| crystal | symmetry | case | method | result |
|---|---|---|---|---|
| monoclinic SnInAu | Cm | - | LDA | formation enthalpy -0.2 eV/atom |
| cubic TaBaO3 | Pm-3m | - | PBEsol | V/N 14 Å³/atom |
| tetragonal PdFe4 | I4/mmm | - | EAM (force field) | lowest zone-centre optic mode frequency (negative when imaginary) 136.2 cm-1 |
| rhombohedral AlInCdO4 | R3m | +2% uniaxial strain along [0001] | PBE | strain energy Es 2.781 meV atom⁻¹; longitudinal stress in uniaxial tension (+) or compression (−) 3.653 GPa |